Calculated properties

formula  symmetry  system  experiment  theory  remark  result
MoTeSe  -  sheet  -  DFT (LDA)  -  EA 4.18 eV
tiemannite (HgSe)  -  (110) slab, slab thickness = 6.6 Å  -  Stillinger-Weber (force field)  -  surface energy γ 0.53 J m-2
HfSSe  P3̄m1, trigonal  atomically thin sheet, 3-layer  -  DFT (LDA)  doubtful  ionization energy 5.75 eV
HfZr₂Se₆  P3̄1m, trigonal  atomically thin sheet, 2-layer  -  PET-OMat-S+D3(BJ) (machine-learned potential)  -  cleaving energy 0.46 J m-2
In₈SeS₇  Cm, monoclinic  -  -  PBEsol+D3  -  enthalpy of formation -0.68 eV/atom
MnFeV₂O₇  C2, monoclinic  neutral O vacancy (site 4 of 4), 33-atom supercell  -  r2SCAN+rVV10  doubtful: the moment doesn't fit the electron count, so bands are partly filled on this k-mesh  net magnetic moment of the simulation cell (spin only) 27.64 μ_B; largest local magnetic moment (spin contribution) 3.993 μ_B
TiRuGe  -  (001)-oriented film, around 12 Å in thickness, indices relative to the ordered structure's axes, outermost Ti exchanged for Ta  -  DFT-PBEsol  -  average nearest-neighbor distance ⟨d_NN⟩ 2.601 Å; height difference Δz between the highest and lowest atoms 9.717 Å; substituent–host NN distance in the slab 2.576 Å
InGa₅Te₆  Cm, monoclinic  atomically thin sheet, 2-layer  -  PBE+D3(BJ)  -  ionization energy 4.89 eV
GeSiCSn  P3m1, trigonal  (112̄0) slab, slab thickness = 3.7 Å  -  DFT-PBEsol  -  EA 4.10 eV
Hg  P63/mmc  (11-20) surface, 21.1 Å film  bulk Hg (solid): band gap 0 eV (a metal, no gap)  DFT-PBE  -  theoretical bandgap energy 0.00 eV
HfZr₃N₄  P6̄m2, hexagonal  (112̄0) slab, slab thickness = 7.9 Å  -  DFT-PBEsol  -  average nearest-neighbor distance ⟨d_NN⟩ 2.161 Å; separation of the film's two opposite outermost atomic planes 6.223 Å; minimum distance between any two atoms 2.066 Å
MnFe₅  P2/m, monoclinic  (100) slab, slab thickness = 7.2 Å  -  DFT-PBEsol  doubtful  E_vac − E_F 4.14 eV
marcasite-type OsP₂  -  (010) slab, slab thickness = 14.7 Å  -  DFT-PBEsol  -  surface energy γ 2.15 J m-2
Ni₂Al₅  P6₃/mmc, hexagonal  Fe atom occupying a Ni lattice site (9-fold site), 1 out of 8  -  DFT-PBEsol  -  ΔE_sub 0.19 eV
α-ZrNI  -  -  -  DFT (LDA)  -  harmonic average of the effective mass of holes over crystal directions 0.345 m₀
KNaLi₆Pb₂O₈  P1, triclinic  -  -  r2SCAN+rVV10  -  V/N 11.8 Å³ per atom
MgCdSn₂O₆  R3, rhombohedral  Sb atom occupying a Sn lattice site (site 2 of 2), 1 out of 8  -  DFT-PBE  -  a 5.473 Å; cell parameter along the c axis 14.68 Å; doped-site bond distance d_avg, averaged over the 6 nearest neighbours 2.067 Å; change in cell volume per atom 0.930 %
HfSi₃O₈  Immm, orthorhombic  -  -  MACE-MPA-0 (machine-learned potential)  doubtful: the cell and its end members may not have kept one structure  enthalpy of mixing ΔH_mix from the P42/mnm end members HfO₂ and SiO₂ 128.6 meV per atom
TiNbCN  P6̄m2, hexagonal  neutral N vacancy (next to 1 Nb and 4 Ti), 36-atom cell, μ_i = μ_i(pure element)  -  PET-OMAD-S (machine-learned potential)  -  energy of formation 3.47 eV
HfNbO4  Pmmn  -  -  DFT-PBE  -  a 3.575 Å; lattice parameter b 3.592 Å; cell parameter along the c axis 10.38 Å; D_calc 8.352 g/cc; average nearest-neighbor distance ⟨d_NN⟩ 2.050 Å; minimum distance between any two atoms 2.038 Å
T′-La₂CuO₄  -  (100) slab, slab thickness = 7.9 Å  -  MACE-MPA-0 (machine-learned potential)  -  surface energy γ 0.87 J m-2
TaMoS₄  C2/m, monoclinic  atomically thin sheet, 1L nanosheet  -  DFT-PBE  -  theoretical bandgap energy 0.00 eV
KSn₂AsBr₂  P6̄m2, hexagonal  neutral Br vacancy, 24-atom cell, μ_i = μ_i(pure element)  -  DFT-PBE  doubtful  energy of formation 2.31 eV
Os3Sn15O14  Cm  -  -  DFT-r2SCAN  -  a 12.46 Å; lattice parameter b 7.128 Å; cell parameter along the c axis 13.01 Å
Ta₂NbC₃  Immm, orthorhombic  (001) slab, slab thickness = 18.9 Å  -  DFT-PBE  -  E_vac − E_F 4.23 eV
KTaO₃  Pm3̄m, cubic  As atom occupying an O lattice site, 1 out of 24  -  rSCAN  doubtful: it includes the strain energy of another functional's geometry  ΔE_sub 8.92 eV
Ga2AlInAsSb3  Cm  -  -  DFT-PBEsol  -  average distance d_avg from Al to the 4 nearest atoms 2.620 Å; average distance d_avg from In to the 4 nearest atoms 2.731 Å
CdO  F4̄3m, cubic  -  CdO (phase not stated): band gap 0.84 eV (indirect)  DFT-r2SCAN  doubtful: so small a gap may close between the k-points  theoretical bandgap energy 0.04 eV
SnGeO₄  Cmmm, orthorhombic  (010) slab, slab thickness = 9.8 Å  -  DFT-r2SCAN  -  ionization energy 7.48 eV
MgPb₄SnSe₅S  Pm, monoclinic  -  -  DFT (LDA)  -  enthalpy of formation -0.69 eV/atom
HfZr₃S₈  P1, triclinic  neutral F interstitial defect, 24-atom supercell  -  DFT-PBEsol  -  net magnetic moment of the simulation cell (spin only) 1 μ_B; largest local magnetic moment (spin contribution) 0.176 μ_B
Si₃GeC₂  Cc, monoclinic  -  -  PBE+D3(BJ)  -  theoretical bandgap energy 0.18 eV